DFT results

[PET-OMat-S (machine-learned potential)] Zr₆RuSe₂ (space group P6̄2m): shear modulus (Hill average) = 52.73 GPa, Young's modulus (Hill average) = 137.1 GPa, elastic constant C11 = 178.0 GPa, elastic constant C12 = 76.34 GPa, elastic constant C13 = 87.12 GPa, elastic constant C33 = 171.5 GPa
[PBEsol] Na3TeH (space group Pm-3m): shear modulus (Hill average) = 19.00 GPa, Young's modulus (Hill average) = 45.63 GPa, elastic constant C11 = 49.26 GPa, elastic constant C12 = 13.48 GPa, elastic constant C44 = 19.79 GPa, Poisson's ratio (Hill average) = 0.201
[PET-MAD-S 1.6 (machine-learned potential)] Ti₂Pd₂In (space group P4/mbm): shear modulus (Hill average) = 51.04 GPa, Young's modulus (Hill average) = 136.0 GPa, elastic constant C11 = 200.5 GPa, elastic constant C12 = 107.4 GPa, elastic constant C13 = 107.1 GPa, elastic constant C33 = 174.6 GPa
[PET-OMat-S (machine-learned potential)] Ag₁₀CuAu₃ (space group Pm): shear modulus (Hill average) = 21.60 GPa, Young's modulus (Hill average) = 60.35 GPa, highest zone-centre vibration of the computed cell = 168.5 cm⁻¹, energy of mixing from Ag5Cu2 and Ag5Au2 in the R-3m structure = -7.113 meV/atom, Poisson's ratio (Hill average) = 0.397, longitudinal speed of sound in a polycrystal = 3.278 km/s
[SevenNet-l3i5 (machine-learned potential)] BaSr₃Sb₂O (space group I4mm): shear modulus (Hill average) = 16.14 GPa, Young's modulus (Hill average) = 41.81 GPa, elastic constant C11 = 57.63 GPa, elastic constant C12 = 25.94 GPa, elastic constant C13 = 21.64 GPa, elastic constant C33 = 52.89 GPa
[MACE-MPA-0 (machine-learned potential)] CaSn₃GeO₉ (space group C2): shear modulus (Hill average) = 24.80 GPa, Young's modulus (Hill average) = 68.03 GPa, highest zone-centre vibration of the computed cell = 730.2 cm⁻¹, energy of mixing from CaGe4O9 and CaSn4O9 in the C2 structure = 55.23 meV/atom, Poisson's ratio (Hill average) = 0.372, longitudinal speed of sound in a polycrystal = 4.967 km/s
[PET-OMat-S (machine-learned potential)] Ti₃Ru₃Ni₂Al₂ (space group Amm2): shear modulus (Hill average) = 81.91 GPa, Young's modulus (Hill average) = 214.1 GPa, Poisson's ratio (Hill average) = 0.307, longitudinal speed of sound in a polycrystal = 6.274 km/s, transverse speed of sound in a polycrystal = 3.311 km/s, elastic Debye temperature = 460.1 K
[r2SCAN] Li₂BeGe (space group Imm2): shear modulus (Hill average) = 57.50 GPa, Young's modulus (Hill average) = 131.2 GPa, Poisson's ratio (Hill average) = 0.141, longitudinal speed of sound in a polycrystal = 6.546 km/s, transverse speed of sound in a polycrystal = 4.232 km/s, elastic Debye temperature = 598.1 K
[PET-OMat-S+D3(BJ) (machine-learned potential)] Al₅GaN₂P₃As (space group Cm): shear modulus (Hill average) = 52.88 GPa, Young's modulus (Hill average) = 134.9 GPa, highest zone-centre vibration of the computed cell = 605.7 cm⁻¹, energy of mixing from Ga6N2P3As and Al6N2P3As in the Cm structure = 14.68 meV/atom, Poisson's ratio (Hill average) = 0.275, Vickers hardness (empirical estimate) = 7.985 GPa
[MACE-MPA-0 (machine-learned potential)] V₁₂CoPd₃ (space group Fm3̄): shear modulus (Hill average) = 65.86 GPa, Young's modulus (Hill average) = 173.7 GPa, highest zone-centre vibration of the computed cell = 184.6 cm⁻¹, energy of mixing from V3Co and V3Pd in the Pm-3n structure = 3.249 meV/atom, Poisson's ratio (Hill average) = 0.319, longitudinal speed of sound in a polycrystal = 5.686 km/s
[PET-OMat-S (machine-learned potential)] Cu₆Ru₆Nb₃Ir (space group P3m1): shear modulus (Hill average) = 75.18 GPa, Young's modulus (Hill average) = 199.8 GPa, highest zone-centre vibration of the computed cell = 251.5 cm⁻¹, energy of mixing from Cu3Ru3Ir2 and Cu3Ru3Nb2 in the P-3m1 structure = 19.54 meV/atom, Poisson's ratio (Hill average) = 0.329, longitudinal speed of sound in a polycrystal = 5.251 km/s
[r²SCAN+rVV10] CoSeBr (space group C2/m): shear modulus (Hill average) = 20.99 GPa, Young's modulus (Hill average) = 53.05 GPa, Poisson's ratio (Hill average) = 0.263
[MACE-MPA-0 (machine-learned potential)] ZrCuGa (space group Pnma): shear modulus (Hill average) = 57.97 GPa, Young's modulus (Hill average) = 148.3 GPa, Poisson's ratio (Hill average) = 0.279, longitudinal speed of sound in a polycrystal = 5.047 km/s, transverse speed of sound in a polycrystal = 2.794 km/s, elastic Debye temperature = 362.3 K
[rVV10] Nb₂S₉ (space group P1̄): shear modulus (Hill average) = 11.77 GPa, Young's modulus (Hill average) = 30.28 GPa, Poisson's ratio (Hill average) = 0.286
[MACE-MPA-0 (machine-learned potential)] V₄CoRh₅Pt₂ (space group C2/m): shear modulus (Hill average) = 110.5 GPa, Young's modulus (Hill average) = 287.1 GPa, highest zone-centre vibration of the computed cell = 238.0 cm⁻¹, energy of mixing from V2Rh3Pt and V2Co3Pt in the Cmmm structure = -4.044 meV/atom, Poisson's ratio (Hill average) = 0.299, longitudinal speed of sound in a polycrystal = 5.751 km/s
[PET-OMat-S (machine-learned potential)] Sn₈Ge₄PbSi₃ (space group Pm): shear modulus (Hill average) = 24.20 GPa, Young's modulus (Hill average) = 61.19 GPa, highest zone-centre vibration of the computed cell = 364.8 cm⁻¹, energy of mixing from Sn2GeSi and Sn2GePb in the R-3m structure = -6.844 meV/atom, Poisson's ratio (Hill average) = 0.264, longitudinal speed of sound in a polycrystal = 3.800 km/s
[MACE-MPA-0 (machine-learned potential)] Mg₄Pt₂GaSi (space group P6̄m2): shear modulus (Hill average) = 51.67 GPa, Young's modulus (Hill average) = 131.3 GPa, elastic constant C11 = 179.7 GPa, elastic constant C12 = 93.64 GPa, elastic constant C13 = 33.90 GPa, elastic constant C33 = 183.1 GPa
[r2SCAN] Si₂Ge₃C₃ (space group Cm): shear modulus (Hill average) = 123.1 GPa, Young's modulus (Hill average) = 290.8 GPa, energy of mixing from Si5C3 and Ge5C3 in the I-42m structure = 50.11 meV/atom, Poisson's ratio (Hill average) = 0.181, Vickers hardness (empirical estimate) = 18.58 GPa, longitudinal speed of sound in a polycrystal = 8.186 km/s
[HSE06] ordered ZnSe₀.₁₂₅Te₀.₈₇₅ (space group Pmm2): shear modulus (Hill average) = 24.74 GPa, Young's modulus (Hill average) = 63.51 GPa, Poisson's ratio (Hill average) = 0.284, longitudinal speed of sound in a polycrystal = 3.862 km/s, transverse speed of sound in a polycrystal = 2.122 km/s, elastic Debye temperature = 231.2 K
[PET-OMat-S (machine-learned potential)] Mg₅Rh₆Te (space group Cmmm): shear modulus (Hill average) = 69.62 GPa, Young's modulus (Hill average) = 175.4 GPa, Poisson's ratio (Hill average) = 0.260, longitudinal speed of sound in a polycrystal = 5.257 km/s, transverse speed of sound in a polycrystal = 2.994 km/s, elastic Debye temperature = 397.9 K
[LDA] Sr₂RuH₆ (space group Fm3̄m): shear modulus (Hill average) = 35.01 GPa, Young's modulus (Hill average) = 87.21 GPa, elastic constant C11 = 113.1 GPa, elastic constant C12 = 29.10 GPa, elastic constant C44 = 30.99 GPa, Poisson's ratio (Hill average) = 0.245
[PET-OMat-S (machine-learned potential)] ZrTiV₄Ge₄ (space group P4/m): shear modulus (Hill average) = 79.58 GPa, Young's modulus (Hill average) = 202.1 GPa, highest zone-centre vibration of the computed cell = 314.0 cm⁻¹, energy of mixing from TiV2Ge2 and ZrV2Ge2 in the P4/mbm structure = 6.309 meV/atom, Poisson's ratio (Hill average) = 0.270, longitudinal speed of sound in a polycrystal = 6.082 km/s
[SOGGA] RbMgAgTe₂ (space group I4̄m2): shear modulus (Hill average) = 11.60 GPa, Young's modulus (Hill average) = 29.90 GPa, elastic constant C11 = 54.17 GPa, elastic constant C12 = 9.96 GPa, elastic constant C13 = 12.91 GPa
[Stillinger-Weber (force field)] CdHg3Te4 (space group Pmn21): shear modulus (Hill average) = 15.70 GPa, Young's modulus (Hill average) = 41.92 GPa, Poisson's ratio (Hill average) = 0.335, longitudinal speed of sound in a polycrystal = 2.900 km/s, transverse speed of sound in a polycrystal = 1.444 km/s, elastic Debye temperature = 149.2 K